aqueous-phase Si–O bond scission in the SiO2 model cluster Si(OH)F2-OSiH3 by H2O with the assistance of F⁻, 3 added explicit waters, c(etchant) = 1 mol/L, along the associative path by ωB97M-V/SMD//B3LYP-D4 (remark: this method missed its lab check) -> complexation free energy at 25 °C (reactant complex minus separated reactants) 10.1 kJ mol⁻¹, Gibbs free energy difference ΔG at 25 °C of transition state 1 (Si-O formation accompanied by H transfer) with respect to the sum of the isolated reactants 40.9 kJ mol⁻¹, ΔG(INT) vs. separated reactants (adduct, 25 °C) 5.0 kJ mol⁻¹, ΔG(separated reactants → TS2) for Si–O bond cleavage with transfer of hydrogen at 25 °C 31.6 kJ mol⁻¹, relative Gibbs energy of the post-reaction complex (25 °C, separated reactants as zero) 7.3 kJ mol⁻¹
OH⁻-induced Si–H bond rupture in Si(SiH3)3-H (a molecular model of silicon) in aqueous media, 3 added explicit waters, c(etchant) = 1 mol/L, along the associative path by LC-ωPBE-D3(BJ)/SMD//B3LYP-D4 (remark: this method missed its lab check) -> complexation free energy at 25 °C (reactant complex minus separated reactants) 35.8 kJ mol⁻¹, Gibbs free energy change at 25 °C from the separated reactants to transition state 1 (Si-O bond-forming step) 60.1 kJ mol⁻¹, ΔG(INT) vs. separated reactants (adduct, 25 °C) 50.4 kJ mol⁻¹, free energy of the second transition state (Si–H bond breaking and hydrogen transfer) with respect to the isolated reactants at 25 °C 79.0 kJ mol⁻¹, relative Gibbs energy of the post-reaction complex (25 °C, separated reactants as zero) -45.1 kJ mol⁻¹
aqueous Ti(OH)2F-OTi(OH)3 + H2O2 reaction (Ti–O cleaved, etchant O–O bond preserved, TiO2 cluster model), explicit solvation by 3 further H2O, 1 mol dm⁻³ etchant, mechanism in which the metal first coordinates the new ligand by PBE0-D3(BJ)/SMD//B3LYP-D4 (remark: this method missed its lab check; includes the metal's uptake of water; the metal may hold too few waters; forms with a further bridge, which can be much lower, were left out) -> complexation free energy at 25 °C (reactant complex minus separated reactants) -0.4 kJ mol⁻¹, Gibbs free energy change at 25 °C from the separated reactants to transition state 1 (Ti-O bond-forming step) 10.6 kJ mol⁻¹, ΔG for forming the first intermediate, with the bond unbroken and a new non-water ligand on the metal, from the separate reactants at 25 °C 0.5 kJ mol⁻¹, G_rel of the 2nd TS (H transfer, 25 °C, reference: reactants at infinite separation) 8.2 kJ mol⁻¹, Gibbs free energy of the second intermediate (bond intact, new non-water ligand on the metal) relative to the separated reactants at 25 °C -1.4 kJ mol⁻¹, G(INT3) − G(separated reactants) at 25 °C with the bond intact and a new non-water group bound to the metal -50.3 kJ mol⁻¹
Si–Si bond oxidation by H2O2 in water (SiH2(OH)-Si(SiH3)2GeH3 cluster model of SiGe), with 3 extra water molecules treated explicitly, 1 mol L⁻¹ etchant, oxidation via a multistep mechanism by ωB97M-V/SMD//B3LYP-D4 (remark: this method missed its lab check) -> complexation free energy at 25 °C (reactant complex minus separated reactants) 21.8 kJ mol⁻¹, Gibbs free energy of the first intermediate (adduct) relative to the separated reactants at 25 °C 76.7 kJ mol⁻¹, relative Gibbs energy of the adduct INT2 (25 °C, separated reactants as zero) 43.5 kJ mol⁻¹, Gibbs energy of the third transition state relative to the separated reactants (Si-O forms, Si-Si breaks, O-O breaks and H transfer, 25 °C) 85.6 kJ/mol, relative Gibbs energy of the post-reaction complex (25 °C, separated reactants as zero) -480.2 kJ mol⁻¹
aqueous GeH2(SiH3)-OH + H3PO4 reaction (Ge–O cleavage, SiGe cluster model), 3 added explicit waters, c(etchant) = 1 mol/L, along the associative path by r2SCAN-D4/SMD//B3LYP-D4 (remark: this method missed its lab check) -> complexation free energy at 25 °C (reactant complex minus separated reactants) 11.7 kJ mol⁻¹, Gibbs free energy difference ΔG at 25 °C of transition state 1 (Ge-O formation accompanied by H transfer) with respect to the sum of the isolated reactants 42.0 kJ mol⁻¹, ΔG(INT) vs. separated reactants (adduct, 25 °C) 11.1 kJ mol⁻¹, relative Gibbs energy of the post-reaction complex (25 °C, separated reactants as zero) -6.3 kJ mol⁻¹
the aqueous cleavage of the Si-O bond of Si(OPO(OH)2)(OSiH3)2-OSiH3 (a cluster model of SiO2) by acid hydrolysis with H3O⁺, 3 further explicit waters, etchant at 1 mol/L, associative path by LC-ωPBE-D3(BJ)/SMD//B3LYP-D4 (remark: this method missed its lab check; probably too high, as the hydronium must stay beside the bond) -> complexation free energy at 25 °C (reactant complex minus separated reactants) 4.2 kJ mol⁻¹, Gibbs free energy change at 25 °C from the separated reactants to transition state 1 (Si-O bond-forming step) 62.9 kJ mol⁻¹, Gibbs free energy of the first intermediate (adduct) relative to the separated reactants at 25 °C 51.4 kJ mol⁻¹, G_rel of the 2nd TS (H transfer, 25 °C, reference: reactants at infinite separation) 65.4 kJ mol⁻¹, relative Gibbs energy of the adduct INT2 (25 °C, separated reactants as zero) 65.3 kJ mol⁻¹, Gibbs free energy of TS3 (Si-O bond cleavage and H transfer) relative to the separated reactants at 25 °C 67.3 kJ mol⁻¹
aqueous cleavage of the Ga-O bond of Ga(OH)2(H2O)-OIn(OH)2(H2O) (a cluster model of an oxide of In, Ga, Zn or Sn, such as IGZO or ITO) by oxalic acid, explicit solvation by 3 further H2O, 1 mol dm⁻³ etchant, mechanism in which the metal first coordinates the new ligand by PBE0-D3(BJ)/SMD//B3LYP-D4 (remark: this method missed its lab check; includes the metal's uptake of water; the metal may hold too few waters; forms with a further bridge, which can be much lower, were left out) -> complexation free energy at 25 °C (reactant complex minus separated reactants) -23.1 kJ mol⁻¹, Gibbs free energy change at 25 °C from the separated reactants to transition state 1 (Ga-O bond-forming step) 32.8 kJ mol⁻¹, ΔG for forming the first intermediate, with the bond unbroken and a new non-water ligand on the metal, from the separate reactants at 25 °C -47.4 kJ mol⁻¹, ΔG(TS2, 2 H transfers) vs. separated reactants at 25 °C -20.8 kJ mol⁻¹, Gibbs free energy of the second intermediate (bond intact, new non-water ligand on the metal) relative to the separated reactants at 25 °C -16.0 kJ mol⁻¹, TS3 free energy vs. free reactants (Ga-O bond rupture, 25 °C) -5.8 kJ mol⁻¹
the aqueous cleavage of the Si-O bond of SiF2-O in the ring SiF2O(SiH2O)3 (a cluster model of SiO2) by water (helped by H3PO4), 3 further explicit waters, etchant at 1 mol/L, associative path by PBE0-D3(BJ)/SMD//B3LYP-D4 (remark: this method missed its lab check) -> complexation free energy at 25 °C (reactant complex minus separated reactants) 23.4 kJ mol⁻¹, Gibbs free energy change at 25 °C from the separated reactants to transition state 1 (Si-O bond-forming step) 52.4 kJ mol⁻¹, Gibbs free energy of the first intermediate (adduct) relative to the separated reactants at 25 °C 31.7 kJ mol⁻¹, ΔG(TS2, 2 H transfers) vs. separated reactants at 25 °C 42.8 kJ mol⁻¹, relative Gibbs energy of the adduct INT2 (25 °C, separated reactants as zero) 32.5 kJ mol⁻¹, ΔG of TS3 vs. separated reactants (Si-O bond breaking, 2 H transfers, 25 °C) 48.6 kJ mol⁻¹
aqueous cleavage of the In-N bond of [In(OH)3-NH2]⁻ (a cluster model of InN in an alkali) by water, hydrolyzed in pure water, 3 more waters included explicitly by ωB97M-V/C-PCM//B3LYP-D4 (remark: this method missed its lab check; includes the metal's uptake of water; the metal may hold too few waters) -> complexation free energy at 25 °C (reactant complex minus separated reactants) -58.4 kJ mol⁻¹, free energy barrier to In–N bond breaking measured from the isolated reactants at 25 °C -33.7 kJ mol⁻¹, relative Gibbs energy of the post-reaction complex (25 °C, separated reactants as zero) -36.9 kJ mol⁻¹
aqueous cleavage of the Si-O bond of Si(CH3)3-OSiH3 (a cluster model of a low-k organosilicate) by water (helped by NH4⁺), with 3 extra water molecules treated explicitly, 1 mol L⁻¹ etchant, direct pathway involving no adduct by PBE0-D3(BJ)/SMD//B3LYP-D4 (remark: this method missed its lab check) -> complexation free energy at 25 °C (reactant complex minus separated reactants) 25.3 kJ mol⁻¹, Gibbs energy of the transition state relative to the separated reactants (Si-O forms, Si-O breaks and H transfer, 25 °C) 120.1 kJ/mol, relative Gibbs energy of the post-reaction complex (25 °C, separated reactants as zero) 33.2 kJ mol⁻¹
aqueous cleavage of the Si-O bond of SiF3-OGe(OH)3 (a cluster model of SiGe's oxide) by water (helped by H3PO4), 3 added explicit waters, c(etchant) = 1 mol/L, along the associative path by LC-ωPBE-D3(BJ)/SMD//B3LYP-D4 (remark: this method missed its lab check) -> complexation free energy at 25 °C (reactant complex minus separated reactants) 28.6 kJ mol⁻¹, Gibbs free energy change at 25 °C from the separated reactants to transition state 1 (Si-O bond-forming step) 34.7 kJ mol⁻¹, Gibbs free energy of the first intermediate (adduct) relative to the separated reactants at 25 °C -3.1 kJ mol⁻¹, relative free energy of TS2 at 25 °C (Si-O bond formation, separated reactants taken as zero) 29.3 kJ mol⁻¹, relative Gibbs energy of the adduct INT2 (25 °C, separated reactants as zero) 16.2 kJ mol⁻¹, Gibbs free energy of TS3 (Si-O bond cleavage and H transfer) relative to the separated reactants at 25 °C 40.1 kJ mol⁻¹
aqueous cleavage of the Si-O bond of Si(CH2SiH3)(OH)2-OSiH3 (a cluster model of a low-k film or a silane's monolayer) by HF with H3O⁺, 3 additional explicit water molecules, 1 M preassociated etchant, associative pathway by ωB97M-V/SMD//B3LYP-D4 (remark: this method missed its lab check) -> complexation free energy at 25 °C (reactant complex minus separated reactants) 18.5 kJ mol⁻¹, first transition-state Gibbs energy referenced to infinitely separated reactants (silicon–fluorine bond formation and 3 hydrogen transfers, 25 °C) 68.6 kJ mol⁻¹, Gibbs free energy of the first intermediate (adduct) relative to the separated reactants at 25 °C 26.9 kJ mol⁻¹, relative Gibbs energy of the adduct INT2 (25 °C, separated reactants as zero) 21.5 kJ mol⁻¹, Gibbs free energy of TS3 (H transfer) relative to the separated reactants at 25 °C 46.7 kJ mol⁻¹, ΔG(separated reactants → adduct IM3) at 25 °C 40.4 kJ mol⁻¹